* Pb2TiHfO6 [P4mm]: MACE-MPA-0 (machine-learned potential) ΔEf -2.6 eV atom⁻¹
* BaAg2SiTe4 [I222]: LDA ΔEf -0.5 eV atom⁻¹